| Crystal | Symmetry | System | Method | Remark | Formation energy E<sub>f</sub> [eV] |
|---|---|---|---|---|---|
| tetragonal Cs<sub>2</sub>GeI<sub>4</sub> | I4/mmm | neutral I vacancy defect (v<sub>I</sub>) (next to 1 Ge), 35-atom cell, from the pure elements | HSE06 | doubtful: it includes the strain energy of another functional's geometry | 2.24 |
| trigonal TiTaGe | P31m | neutral Ta vacancy defect (v<sub>Ta</sub>), 27-atom cell, from the pure elements | OFR2 | doubtful: it includes the strain energy of another functional's geometry | 1.94 |
| tetragonal Al<sub>8</sub>NP<sub>7</sub> | P-4m2 | neutral N vacancy defect (v<sub>N</sub>), 64-atom cell, from the pure elements | WC | doubtful: it includes the strain energy of another functional's geometry | 4.75 |
| trigonal ordered In<sub>0.75</sub>Ga<sub>0.125</sub>Al<sub>0.125</sub>N | P3m1 | neutral N vacancy defect (v<sub>N</sub>) (site 3 of 4), 32-atom cell, from the pure elements | r2SCAN | - | 2.14 |
| WMoSi4C6 | P3m1 | neutral C vacancy (site 2 of 6), 48-atom cell, from the pure elements | PBEsol | - | 1.82 |
| tetragonal BaFeP | P4/nmm | neutral Ba vacancy defect (v<sub>Ba</sub>), 24-atom cell, from the pure elements | SevenNet-0 (machine-learned potential) | doubtful: it relaxed to a cell whose proportions differ from the given one's by over 8% | 1.02 |
| triclinic MgAg<sub>8</sub>Sn<sub>2</sub> | P-1 | neutral C interstitial defect (C<sub>i</sub>), 33-atom cell, from the pure elements | LDA | doubtful: it includes the strain energy of another functional's geometry | 3.54 |
| Mo4S7Te | P3m1 | neutral S vacancy (site 6 of 7), 36-atom cell, from the pure elements | HSE06+D3(BJ) | doubtful: it includes the strain energy of another functional's geometry | 3.92 |